Simulation summary

Crystal	System	Functional	Remark	Result
coherent, periodic (111) multilayer of perovskite-phase SrTiO$_{3}$ and BaTiO$_{3}$	3 and 1 cation planes in turn, stress-free, space group Cm, pseudocubic axes a ≤ b ≤ c, single domain at 0 K and fixed strain	PBEsol	the same calculation in r2SCAN+rVV10 missed its lab check; seems to include a switch that may be irreversible; the cell is polar, so this may be a frozen ferroelectric's response; its symmetry isn't settled; omits the quantum motion that keeps real SrTiO3 non-polar	out-of-plane dielectric constant between fields of ±1 MV/cm 379; polarization induced by 1 MV/cm (normal to the layers, in the stiffer sense) 26.36 μC/cm²; energy density stored at 1 MV/cm (normal to the layers, in the stiffer sense) 4.50 J/cm³; polarization induced by 1 MV/cm (normal to the layers, in the softer sense) 40.54 μC/cm²; energy density stored at 1 MV/cm (normal to the layers, in the softer sense) 4.59 J/cm³
glassy Al$_{2}$SiO$_{5}$	one N2 molecule, deepest energy well in a single cell, centered 2.49 Å from the closest atom of the undisturbed matrix, with a closest contact of 2.60 Å between N and O	r²SCAN+rVV10	not checked against measurements; a learned potential made the glass; bonds of the glass change; counted from a lower form of the glass	insertion energy (from the gas phase, negative when bound) 0.50 eV; solution-energy zero-point correction ΔE$_{ZPE}$ 0.06 eV
V_O near the Al$_{2}$O$_{3}$/4H-SiC(0001) interface	interface 1, 4H-SiC (0001) (Si face)/amorphous Al$_{2}$O$_{3}$, d = 3.4 Å into the Al$_{2}$O$_{3}$, site bonded to 3 Al atoms	HSE06	one site in one model	spin-only total magnetic moment of the supercell, charge state +2 0.00 μB; minimum Al–Al distance across the vacancy (q = +2) 3.98 angstrom
an isolated pair of neutral Ar and Ge atoms	lowest electronic state found, head-on collision, by centre-of-mass energy	scalar-relativistic LDA	not checked against measurements	distance of closest approach at 1000 eV 0.517 angstrom; distance of closest approach at 3000 eV 0.3444 angstrom
dissociation of BH(OH) into B(OH) and H in the gas phase	-	r²SCAN-D4//ωB97X-D3(BJ)	not checked against measurements	BDE at 0 K 2.63 eV
normal spinel MgAl$_{2}$O$_{4}$	$\mathrm{Na_{Mg}}$	HSE06	a lower state may be missing; not checked against measurements	emission FWHM at 300 K for electron capture in charge state 0 0.81 eV
isolated system of one neutral magnesium atom and one neutral molybdenum atom	lowest-energy electronic solution found, classical scattering integral over the repulsive part of the pair potential, Mo impact on Mg at rest, energy as E$_{lab}$	scalar-relativistic r²SCAN	not checked against measurements	S$_{n}$(E = 495 eV) 588 eV Å²; S$_{n}$(E = 1484 eV) 995 eV Å²; S$_{n}$(E = 4948 eV) 1600 eV Å²; S$_{n}$(E = 14843 eV) 2270 eV Å²
reaction Al(C2H5)3(g) + Rh(CH2CHCH2)(CO)2(g) → RhAl(s) + CH3CHCH2(g) + 3 C2H4(g) + 2 CO(g) + H2(g)	-	r²SCAN+rVV10//rev-vdW-DF2	this method missed its lab check, putting depositions too far uphill	reaction energy (electronic) 1.35 eV; Gibbs free energy of reaction at 200 °C and 1 bar partial pressure of each gas -2.22 eV; Gibbs free energy of reaction at 300 °C and 1 bar partial pressure of each gas -2.88 eV; Gibbs free energy of reaction at 400 °C and 1 bar partial pressure of each gas -3.52 eV
Zn(C$_{2}$H$_{5}$)$_{2}$Cl on the (0001) surface of ruthenium	-	optB88-vdW//rev-vdW-DF2	the same calculation in rev-vdW-DF2 missed its lab check	formation energy (reference phases: Zn(s), CH$_{4}$(g), HCl(g), H$_{2}$(g)) 0.78 eV
electron-attachment-induced fragmentation of vapor-phase In(SiCl$_{3}$)Cl$_{2}$ into In(SiCl$_{3}$)Cl⁻ and neutral Cl	-	B2GP-PLYP-D3(BJ)//ωB97X-D3(BJ)	not checked against measurements	thermochemical threshold E$_{th}$(0 K) 0.51 eV
clean Cu(111)	ordered monolayer of the thiol C4H10S (R-SH → RS* + ½ H2, R = butyl), packing density 4.55 molecules/nm², 1 per supercell	rev-vdW-DF2	not checked against measurements	work function of the bare surface 5.06 eV
the gas-phase dissociative ionization e⁻ + MoCpCl(CO)2 → MoCpCl(CO) + CO⁺ + 2 e⁻	-	r²SCAN-D4//ωB97X-D3(BJ)	not checked against measurements; a ground state's spin is unsure	thermochemical threshold E$_{th}$(0 K) 15.56 eV